DFT results

r2SCAN meta-GGA predicts that Pb2SiC (space group R3m) (at 1.5 GPa) has a volume of 21.2 Å³ per atom.

HSE06 hybrid DFT predicts that As4CSi2 (space group Aea2) has a density of 3.641 g/cm³, a mean distance to the nearest neighbour of 2.116 Å, a lattice constant a of 6.596 Å, a lattice constant b of 16.52 Å, a lattice constant c of 6.160 Å and a mean distance from the As site to its first shell of neighbours of 2.233 Å.

PET-OMat-S (machine-learned potential) predicts that Cd5Hg3S7Te (space group Cm) has a shear modulus (Hill average) of 15.99 GPa, a Young's modulus (Hill average) of 43.23 GPa, a Poisson's ratio (Hill average) of 0.352, a longitudinal speed of sound in a polycrystal of 3.506 km/s, a transverse speed of sound in a polycrystal of 1.675 km/s and an elastic Debye temperature of 185.6 K.

HSE06 hybrid DFT gives MoNb10 (space group C2/m) (at 6 GPa) a volume of 17.0 Å³ per atom.

GFN1-xTB (tight binding) predicts that NiS6Ti3 (space group R-3) (remark: doubtful: it relaxed to a cell whose proportions differ from the given one's by over 8%) has a density of states within about 0.2 eV of the Fermi level of 2.192 states/eV per atom.

HSE06 hybrid DFT gives MgTe (space group P42/mnm) (-1% uniaxial strain along [100]) a calculated band gap of 3.28 eV. When unstrained MgTe (phase not stated) is measured, the band gap is 3.49 eV.

r2SCAN meta-GGA predicts that Al6CrHf (space group P4/mmm) has a density of states within about 0.2 eV of the Fermi level of 0.312 states/eV per atom, a spin polarisation near the Fermi level of -23.78 % and a largest spin moment on one atom of 2.871 μB.

HSE06 hybrid DFT gives wurtzite-stannite Cu2Se4SiZn (+2% biaxial strain in the (010) plane, other dimensions held) a calculated smallest direct gap of 1.554 eV, an energy relative to the unstrained cell of 7.583 meV/atom and a mean in-plane stress, positive in tension of 2.839 GPa. As measured, unstrained Cu2Se4SiZn (wurtz-stannite, Pmn21) has a smallest direct gap of 2.35 eV (300 K).

SevenNet-l3i5 (machine-learned potential) gives Al4Ir3Pt9 (space group Amm2) an energy of formation of -0.63 eV per atom.

BEEF-vdW gives Co4Ge3Hf6Si3 (space group Amm2) a density of states within about 0.4 eV of the Fermi level of 0.734 states/eV per atom.

DFT (PBEsol) predicts that B2 CoGa (space group Pm-3m) (at 10 GPa) has a density of states within about 0.2 eV of the Fermi level of 0.657 states/eV per atom and a mean Fermi velocity of 2.760 10⁵ m/s.

r2SCAN meta-GGA predicts that Ba2IrPdIn4 (space group Amm2) has an energy of formation of -0.60 eV per atom.

DFT (PBEsol) gives O9Si4Sn (space group C2) a transverse speed of sound in a polycrystal of 4.039 km/s and an elastic Debye temperature of 600.1 K.

DFT (PBEsol) gives CdMg2Se5Zn2 (space group I-4m2) (+2.4% uniaxial strain along [100]) a volume of 25.2 Å³ per atom.

r2SCAN meta-GGA gives In2Se (space group Pnnm) (at 4 GPa) a volume of 25.8 Å³ per atom.

HSE06 hybrid DFT predicts that Al2CaP2 (space group P63/mmc) has an energy of formation of -0.85 eV per atom.

PET-OMat-S (machine-learned potential) gives In4MgSSb4 (space group R3m) an energy of formation of -0.28 eV per atom.

HSE06 hybrid DFT gives CdCu2GeSe2Te2 (space group P1) (P1 order with 67% unlike pairs) a calculated band gap of 0.73 eV.

DFT (PBEsol) predicts that TaCu5 (space group P-62m) has a volume of 12.5 Å³ per atom.

DFT-LDA gives FeS3U (space group Cmcm) (+1.6% uniaxial strain along [001]) a volume of 15.5 Å³ per atom.

MEAM (force field) predicts that C (space group C2/m) (-0.5% uniaxial strain along [100]) (remark: doubtful: it relaxed to a cell whose proportions differ from the given one's by over 8%) has an energy relative to the unstrained cell of 0.110 meV/atom and a uniaxial stress, positive in tension of -1.297 GPa.

DFT (PBEsol) predicts that Au3S3TaTe (space group R3m) (remark: without LO-TO splitting) has a top optical phonon of 380 cm⁻¹.

HSE06 hybrid DFT gives Mo3O16WZr2 (space group P1) a calculated smallest direct gap of 4.476 eV.

DFT (PBEsol) gives SSbSc4SeTe (space group P2/m) a volume of 21.2 Å³ per atom.